Computed values

r2SCAN+rVV10 predicts that In2Se3TeZn (space group P1) has a bulk modulus divided by modulus of rigidity of 1.92, a speed of longitudinal sound waves of 3.35 km s⁻¹, a transverse elastic wave velocity vt of 1.86 km s⁻¹, a Debye sound velocity vD of 2.07 km s⁻¹, a Debye temperature (ΘD) of 202 K and a minimum phonon thermal conductivity of 0.42 W m⁻¹ K⁻¹.